First-principles data

When Hf2ZrCN2 (P3m1) is calculated with hybrid DFT (HSE06), the E$_f$ is -1.59 eV per atom.
We ran DFT (PBEsol) on Cd4SnSiO8 (I-4) and found that its E$_f$ is -1.51 eV per atom.